{"formula": "cubic Sc2O3", "case": "(Al_Sc + V_O) complex, charge +2, C1 symmetry", "xc": "HSE06 at r2SCAN's lattice", "remark": "the structure may be metastable in r2SCAN", "mean Al–O distance (defect Al to 3 O neighbours) [Å]": 1.874}